Crystal; Symmetry; Functional; Remark; Mixing energy relative to Cs₂UBr₆ and K₂UBr₆ in the Fm3̄m structure [meV per atom]
cesium potassium uranium bromide CsKUBr₆; F4̄3m; DFT (r2SCAN); doubtful: the cell and its end members may not have kept one structure; 2.100